DFT results

We ran r²SCAN on Zr2Zn7 (space group R-3m) and found that its per-atom electron population of the occupied Zr(4d) states is 3.6, its E_F-referenced center of mass of the occupied Zr 4d partial DOS is -1.62 eV, its per-atom electron population of the occupied Zn(3d) states is 10 and its E_F-referenced center of mass of the occupied Zn 3d partial DOS is -7.63 eV. We ran r²SCAN on Y2Ge (space group Cmcm) and found that its per-atom electron population of the occupied Y(4d) states is 2.0, its E_F-referenced center of mass of the occupied Y 4d partial DOS is -1.72 eV, its per-atom electron population of the occupied Ge(4s) states is 1.4, its E_F-referenced center of mass of the occupied Ge 4s partial DOS is -8.49 eV, its per-atom electron population of the occupied Ge(4p) states is 3.2 and its E_F-referenced center of mass of the occupied Ge 4p partial DOS is -2.29 eV. When La5Fe2Ag (space group I4/mcm) is calculated with r²SCAN, the per-atom electron population of the occupied Ag(4d) states is 9.7 and the E_F-referenced center of mass of the occupied Ag 4d partial DOS is -5.02 eV. We ran r²SCAN on Ni5Ag3 (space group Cmmm) and found that its per-atom electron population of the occupied Ni(3d) states is 8.9, its E_F-referenced center of mass of the occupied Ni 3d partial DOS is -1.53 eV, its per-atom electron population of the occupied Ag(4d) states is 9.8 and its E_F-referenced center of mass of the occupied Ag 4d partial DOS is -5.20 eV. We ran r2SCAN+U on Rb2Co(SeO4)2·6H2O Tutton's salt and found that its per-atom electron population of the occupied Rb(4p) states is 6.0, its rubidium 4p band centre (filled states only, valence band top at zero) is -9.02 eV, its per-atom electron population of the occupied Co(3d) states is 7.2, its cobalt 3d band centre (filled states only, valence band top at zero) is -1.92 eV, its per-atom electron population of the occupied H(1s) states is 0.4 and its hydrogen 1s band centre (filled states only, valence band top at zero) is -7.50 eV. We ran r²SCAN on ScTiAu4Al2 (space group P4/mmm) and found that its per-atom electron population of the occupied Sc(3d) states is 2.0, its E_F-referenced center of mass of the occupied Sc 3d partial DOS is -2.81 eV, its per-atom electron population of the occupied Ti(3d) states is 2.9, its E_F-referenced center of mass of the occupied Ti 3d partial DOS is -2.26 eV, its per-atom electron population of the occupied Au(5d) states is 9.6 and its E_F-referenced center of mass of the occupied Au 5d partial DOS is -5.51 eV. We ran r²SCAN on Hf3Au2Ga4 (space group C2/m) and found that its per-atom electron population of the occupied Ga(4p) states is 2.4 and its E_F-referenced center of mass of the occupied Ga 4p partial DOS is -3.79 eV. When La3Au2N (space group Cmcm) is calculated with r²SCAN, the per-atom electron population of the occupied La(5d) states is 1.9, the E_F-referenced center of mass of the occupied La 5d partial DOS is -2.48 eV, the per-atom electron population of the occupied La(4f) states is 0.2, the E_F-referenced center of mass of the occupied La 4f partial DOS is -2.50 eV, the per-atom electron population of the occupied Au(5d) states is 9.6 and the E_F-referenced center of mass of the occupied Au 5d partial DOS is -4.87 eV. When Sc5Co2Bi (space group I4/mcm) is calculated with r²SCAN, the per-atom electron population of the occupied Sc(3d) states is 1.9, the E_F-referenced center of mass of the occupied Sc 3d partial DOS is -1.63 eV, the per-atom electron population of the occupied Co(3d) states is 7.9, the E_F-referenced center of mass of the occupied Co 3d partial DOS is -1.86 eV, the per-atom electron population of the occupied Bi(6s) states is 1.7 and the E_F-referenced center of mass of the occupied Bi 6s partial DOS is -11.54 eV. When BaAu3Bi (space group C2/m) is calculated with r2SCAN+rVV10, the per-atom electron population of the occupied Bi(6p) states is 3.7 and the E_F-referenced center of mass of the occupied Bi 6p partial DOS is -2.99 eV. We ran r²SCAN on TmCo2B2C (space group I4/mmm) and found that its per-atom electron population of the occupied C(2p) states is 3.4 and its E_F-referenced center of mass of the occupied C 2p partial DOS is -4.65 eV. When LaRu2Zn2B (space group P4/mmm) is calculated with r²SCAN, the per-atom electron population of the occupied La(5d) states is 2.3, the E_F-referenced center of mass of the occupied La 5d partial DOS is -2.46 eV, the per-atom electron population of the occupied La(4f) states is 0.2, the E_F-referenced center of mass of the occupied La 4f partial DOS is -1.58 eV, the per-atom electron population of the occupied Ru(4d) states is 7.5 and the E_F-referenced center of mass of the occupied Ru 4d partial DOS is -2.15 eV. When K2CeMgTe4 (space group P2/m) is calculated with r2SCAN+rVV10, the per-atom electron population of the occupied K(3p) states is 6.0, the potassium 3p band centre (filled states only, valence band top at zero) is -13.55 eV, the per-atom electron population of the occupied Ce(5d) states is 2.1, the per-atom electron population of the occupied Ce(4f) states is 1.1, the cerium 4f band centre (filled states only, valence band top at zero) is -0.56 eV and the per-atom electron population of the occupied Te(5s) states is 1.8. We ran r²SCAN on HfCoRhPt (space group Pmmm) and found that its per-atom electron population of the occupied Pt(5d) states is 8.9 and its E_F-referenced center of mass of the occupied Pt 5d partial DOS is -3.95 eV. When C6H14ClGdN10O7 (space group P-1) is calculated with r2SCAN+rVV10, the per-atom electron population of the occupied Cl(3p) states is 5.6 and the chlorine 3p band centre (filled states only, valence band top at zero) is -1.33 eV. When Ti3Ni4Ga2 (space group P-3m1) is calculated with r²SCAN, the per-atom electron population of the occupied Ga(4p) states is 2.8 and the E_F-referenced center of mass of the occupied Ga 4p partial DOS is -3.53 eV. We ran r2SCAN+rVV10 on Cs2Mn3Te4 (space group Ibam) and found that its per-atom electron population of the occupied Te(5p) states is 5.0 and its tellurium 5p band centre (filled states only, valence band top at zero) is -1.83 eV. When Y2ScRhGa3Ge2 (space group Amm2) is calculated with r²SCAN, the per-atom electron population of the occupied Ga(4s) states is 1.1, the E_F-referenced center of mass of the occupied Ga 4s partial DOS is -7.27 eV, the per-atom electron population of the occupied Ga(4p) states is 2.2, the E_F-referenced center of mass of the occupied Ga 4p partial DOS is -3.81 eV, the per-atom electron population of the occupied Ge(4s) states is 1.3 and the E_F-referenced center of mass of the occupied Ge 4s partial DOS is -9.27 eV. When Cs3Au2F (space group Cmcm) is calculated with r²SCAN, the per-atom electron population of the occupied Cs(5p) states is 6.0, the cesium 5p band centre (filled states only, valence band top at zero) is -7.93 eV, the per-atom electron population of the occupied Au(5d) states is 10, the gold 5d band centre (filled states only, valence band top at zero) is -1.60 eV, the per-atom electron population of the occupied F(2p) states is 5.8 and the fluorine 2p band centre (filled states only, valence band top at zero) is -2.73 eV. We ran r²SCAN on MnNiPd2 (space group P4/mmm) and found that its per-atom electron population of the occupied Mn(3d) states is 5.5, its E_F-referenced center of mass of the occupied Mn 3d partial DOS is -2.76 eV, its per-atom electron population of the occupied Ni(3d) states is 8.8, its E_F-referenced center of mass of the occupied Ni 3d partial DOS is -1.65 eV, its per-atom electron population of the occupied Pd(4d) states is 9.4 and its E_F-referenced center of mass of the occupied Pd 4d partial DOS is -3.16 eV. When Fe2SnI8 (space group C2/m) is calculated with r2SCAN+U+rVV10, the per-atom electron population of the occupied Fe(3d) states is 6.1, the iron 3d band centre (filled states only, valence band top at zero) is -5.74 eV, the per-atom electron population of the occupied Sn(5s) states is 1.9, the tin 5s band centre (filled states only, valence band top at zero) is -5.39 eV, the per-atom electron population of the occupied Sn(5p) states is 1.7 and the per-atom electron population of the occupied I(5p) states is 5.3. We ran r2SCAN+U on Cr3Sb(PO4)6 (space group P1) and found that its per-atom electron population of the occupied Cr(3d) states is 3.9, its chromium 3d band centre (filled states only, valence band top at zero) is -3.51 eV, its per-atom electron population of the occupied Sb(5s) states is 0.7, its antimony 5s band centre (filled states only, valence band top at zero) is -10.68 eV, its per-atom electron population of the occupied Sb(5p) states is 1.1 and its antimony 5p band centre (filled states only, valence band top at zero) is -7.32 eV. When CuMn3Br8 (space group C2/m) is calculated with r2SCAN+U+rVV10, the per-atom electron population of the occupied Cu(3d) states is 9.5, the copper 3d band centre (filled states only, valence band top at zero) is -2.42 eV, the per-atom electron population of the occupied Mn(3d) states is 5.2, the manganese 3d band centre (filled states only, valence band top at zero) is -3.39 eV, the per-atom electron population of the occupied Br(4p) states is 5.5 and the bromine 4p band centre (filled states only, valence band top at zero) is -2.44 eV. When NaHg2GaF8 (space group P2/m) is calculated with r²SCAN, the per-atom electron population of the occupied F(2p) states is 5.7 and the fluorine 2p band centre (filled states only, valence band top at zero) is -2.39 eV.